{"formula": "monoclinic As2 Na1 O7 Y1", "sg": "C2", "case": "+1% uniaxial strain along [100]", "xc": "r2SCAN+D3(BJ)-ATM", "calculated band gap [eV]": 4.52}
{"formula": "SrPt2Zn3", "sg": "P6/mmm", "case": "+1.12% shear strain between [11-20] and [1-100]", "xc": "HSE06 hybrid DFT", "calculated band gap [eV]": 0.00}